Simulation summary

Formula  Symmetry  System  Theory  Remark  Result
FeVO4·H2O  P-1, triclinic  -  r²SCAN+U  -  ΔE to next VB (same spin) 0.03 eV
Ho-211 (CuHo2BaO5)  -  -  HSE06  4f moments left out  largest absolute integrated magnetization in any Cu atomic sphere 0.71 μ_B
TlCs2IF2  P4/mmm, tetragonal  -  r²SCAN+rVV10  -  electron DOS effective mass 0.52 m_0; effective DOS Nc (T = 300 K) 9.4e+18 cm⁻³; gap to the next-higher conduction band 1.77 eV; hole effective mass 0.46 m_0; m*_DOS,h 0.44 m_0; Nv at 300 K 7.3e+18 cm⁻³
Pd5Ti4  P63/mcm, hexagonal  -  r2SCAN  -  3d-projected local density of states at the Fermi level per eV per titanium atom 1.28; 4d-projected local density of states at the Fermi level per eV per palladium atom 0.21
MgHfSb  P4/nmm  -  r2SCAN  -  mean Mg Bader volume 6.9 Å3; mean Hf Bader volume 20.6 Å3; mean Sb Bader volume 40.6 Å3
PdTi2C  Cmcm, orthorhombic  -  r2SCAN  -  volume-normalized absorption cross section of a small nanosphere in water (400–700 nm) 14 μm²/μm³; volume-normalized absorption cross section of a small nanosphere in water (700–1350 nm) 5.4 μm²/μm³
Zr2KTe6  Amm2, orthorhombic  -  r²SCAN+rVV10  -  4d-projected local density of states at the Fermi level per eV per zirconium atom 0.19; 5s-projected local density of states at the Fermi level per eV per tellurium atom 0.008; 5p-projected local density of states at the Fermi level per eV per tellurium atom 0.12
NiCoNbB2  I-4m2, tetragonal  -  r2SCAN  -  lightness in the CIE L*a*b* color space 80; redness (a*) 2; CIELAB b* (+ yellow, − blue) 8; C* (CIELAB color) 8
IrNb14Ta  Cmmm, orthorhombic  193Ir Mössbauer spectrum  r2SCAN  -  Ir IS vs. Ir metal 1.44 mm/s
Mg3ZnSn3  Cmmm  -  r2SCAN  -  calculated Eg (with SOC) 0.00 eV
Al4GaCu3Ca2  P-4m2, tetragonal  -  r2SCAN  -  average volume per atom 18.2 Å³ per atom
K2B10O14(OH)4·H2O  P-1, triclinic  -  r2SCAN  -  me* 0.59 m_0
In5NbHf6  Cmmm, orthorhombic  -  r2SCAN  -  ħω_p 2.62 eV; r.m.s. Fermi speed 3.21 ×10⁵ m/s; ρ0λ product 24.5 ×10⁻¹⁶ Ω m²; minimum plasma frequency 2.55 eV; highest plasma frequency ωp in any direction 2.66 eV; product of resistivity and electron mean free path along the most favourable axis 24.2 ×10⁻¹⁶ Ω m²
Ga2Cd3Cl8  C2/m, monoclinic  -  r²SCAN+rVV10  -  formation energy per atom -1.19 eV/atom
AgPt2Mg8  Imm2, orthorhombic  -  r2SCAN  -  dip position in the reflection spectrum 660 nm; dip reflectance 71 %
Au4PdBa5  P4/mmm, tetragonal  -  r2SCAN  -  formation energy per atom -0.72 eV/atom